At the DFT-PBEsol level, CsVN₂ (Fd-3m) (under uniaxial strain of +0.5% in the [110] direction) shows an E_strain of 0.152 meV atom⁻¹ and a tension-positive uniaxial stress of 0.623 GPa. According to EAM (force field), Ta₇Co₆ μ phase (+0.5% isotropic strain within the (0001) plane) has an E_strain of 0.619 meV atom⁻¹ and an average in-plane stress (tensile positive) of 1.349 GPa. According to MACE-MPA-0 (machine-learned potential), TiNiSi-type MnCoSi (under uniaxial strain of +1% in the [010] direction) has an E_strain of 0.430 meV atom⁻¹ and a tension-positive uniaxial stress of 1.167 GPa. According to PET-OMAD-S (machine-learned potential), Mg₂PbCl₆ (P-31m) (+3% isotropic strain within the (0001) plane) has an E_strain of 7.827 meV atom⁻¹ and an average in-plane stress (tensile positive) of 1.653 GPa. According to PET-OMAD-S (machine-learned potential), AgPbSeF (P4/nmm) (-2% isotropic strain within the (001) plane) has an E_strain of 4.378 meV atom⁻¹ and an average in-plane stress (tensile positive) of -1.811 GPa. At the Hartree-Fock level, Ga₄SnSb₂Te (Fmm2) (+0.8% isotropic strain within the (001) plane) shows an E_strain of 1.205 meV atom⁻¹ and an average in-plane stress (tensile positive) of 0.787 GPa. At the SevenNet-l3i5 (machine-learned potential) level, BaCa₅O₆ (C2/m) (-1.5% isotropic strain within the (001) plane) shows an E_strain of 4.182 meV atom⁻¹ and an average in-plane stress (tensile positive) of -2.925 GPa. According to PET-MAD-S 1.6 (machine-learned potential), CaMgPH (R-3m) (+1% isotropic strain within the (0001) plane) has an E_strain of 1.388 meV atom⁻¹ and an average in-plane stress (tensile positive) of 1.190 GPa. At the AM05 level, HfSiO4 (F-43m) (+2.4% uniaxial strain along [110], other dimensions held) shows an E_strain of 5.946 meV atom⁻¹ and a tension-positive uniaxial stress of 3.401 GPa. According to EAM (force field), TiCoPtAl (Pmma) (under uniaxial strain of +0.75% in the [010] direction) has an E_strain of 0.209 meV atom⁻¹ and a tension-positive uniaxial stress of 0.618 GPa. According to SG4, LaAg2O4 (I41/a) (+1.5% biaxial strain in the (001) plane) has an E_strain of 2.788 meV atom⁻¹ and an average in-plane stress (tensile positive) of 2.411 GPa. At the rigid-ion Morse (force field) level, BaZnO₂ (P3₁21) (under uniaxial strain of +2% in the [0001] direction) shows an E_strain of 1.280 meV atom⁻¹ and a tension-positive uniaxial stress of 1.194 GPa. According to PET-OMAD-S (machine-learned potential), scheelite HfGeO₄ (+6.75% shear deformation between [110] and [001]) has an E_strain of 10.69 meV atom⁻¹ and a shearing stress of 4.788 GPa. At the mBEEF level, inverse perovskite Ti₃InN (-1.2% isotropic strain within the (111) plane) shows an E_strain of 0.943 meV atom⁻¹ and an average in-plane stress (tensile positive) of -0.806 GPa. According to PET-OMat-S (machine-learned potential), Mn₃CoGa₄ (P4/mmm) (-1% isotropic strain within the (110) plane) has an E_strain of 1.480 meV atom⁻¹ and an average in-plane stress (tensile positive) of -1.765 GPa. According to SCAN+rVV10, ZrTe5 (Cmcm) (-1% biaxial strain in the (001) plane) has an E_strain of 1.160 meV atom⁻¹ and an average in-plane stress (tensile positive) of -0.558 GPa. According to PET-OMAD-S (machine-learned potential), TaNi3 (Pmmn) (-1% biaxial strain in the (001) plane) has an E_strain of 2.914 meV atom⁻¹ and an average in-plane stress (tensile positive) of -3.996 GPa. At the MACE-MPA-0 (machine-learned potential) level, NbAs (I4₁md) (+0.75% shear deformation between [100] and [001]) shows an E_strain of 0.287 meV atom⁻¹ and a shearing stress of 0.703 GPa. At the DFT-r2SCAN level, Hg₅ZnS₂Te₄ (P3m1) (under uniaxial strain of +2% in the [1-100] direction) shows an E_strain of 1.412 meV atom⁻¹ and a tension-positive uniaxial stress of 0.794 GPa. At the PET-OMat-S (machine-learned potential) level, A15 Cr₃Ir (+3% isotropic strain within the (001) plane) shows an E_strain of 29.16 meV atom⁻¹ and an average in-plane stress (tensile positive) of 11.53 GPa. According to DFT-PBEsol, Ag₂Zn₂AlGaSe₆ (P1) (under uniaxial strain of -3% in the [010] direction) has an E_strain of 4.113 meV atom⁻¹ and a tension-positive uniaxial stress of -1.791 GPa. According to DFT-r2SCAN, Y₂Zr₂O₇ pyrochlore (+3.6% axial strain along [001] at fixed cross-section) has an E_strain of 15.74 meV atom⁻¹ and a tension-positive uniaxial stress of 10.84 GPa. According to DFT-r2SCAN, La₂Sc₄As₂S (Cm) (-1.6% isotropic strain within the (001) plane) has an E_strain of 4.290 meV atom⁻¹ and an average in-plane stress (tensile positive) of -1.753 GPa. At the GFN1-xTB (tight binding) level, TiVN₂ (R-3m) (under uniaxial strain of +2.4% in the [11-20] direction) shows an E_strain of 3.644 meV atom⁻¹ and a tension-positive uniaxial stress of 5.482 GPa. According to PET-OMat-S (machine-learned potential), PuCo₃ (R-3m) (+1.5% isotropic strain within the (0001) plane) has an E_strain of 5.283 meV atom⁻¹ and an average in-plane stress (tensile positive) of 3.820 GPa. According to DFT-PBEsol, KAgHgS₂ (C2/m) (+1.5% isotropic strain within the (010) plane) has an E_strain of 1.096 meV atom⁻¹ and an average in-plane stress (tensile positive) of 0.475 GPa. According to PET-OMat-S (machine-learned potential), TaAu5 (P4/mmm) (-0.75% uniaxial strain along [100]) has an E_strain of 0.232 meV atom⁻¹ and a tension-positive uniaxial stress of -0.586 GPa. At the PET-OMat-S (machine-learned potential) level, Pb₂Ti₄O₉F₂ (C2/m) (+1% isotropic strain within the (010) plane) shows an E_strain of 1.208 meV atom⁻¹ and an average in-plane stress (tensile positive) of 1.476 GPa. At the GFN1-xTB (tight binding) level, Bi₃Se₄ (R-3m) (+2% axial strain along [0001] at fixed cross-section) (remark: doubtful: it relaxed to a cell whose proportions differ from the given one's by over 8%) shows an E_strain of 1.315 meV atom⁻¹ and a tension-positive uniaxial stress of 0.764 GPa. At the DFT-r2SCAN level, Hg₄Zn₄SeSTe₆ (P1) (+3.6% isotropic strain within the (001) plane) shows an E_strain of 18.43 meV atom⁻¹ and an average in-plane stress (tensile positive) of 2.679 GPa. According to DFT-PBEsol, Cr₂FeGaN (P4/mmm) (+1.2% isotropic strain within the (001) plane) has an E_strain of 5.016 meV atom⁻¹ and an average in-plane stress (tensile positive) of 6.234 GPa. At the DFT-r2SCAN level, ordered Si₀.₅Sn₀.₅ (P-3m1) (+2% axial strain along [11-20] at fixed cross-section) shows an E_strain of 4.082 meV atom⁻¹ and a tension-positive uniaxial stress of 2.379 GPa.